Formula	Symmetry	Case	Theory	Remark	Bader charge of the V atom (defect charge 0) [e]
diamond cubic Si	Fd-3m	vanadium (V, which isn't a vacancy) on Si's site	DFT-r2SCAN	this charge state isn't settled; may be far off, from a poor partition	0.90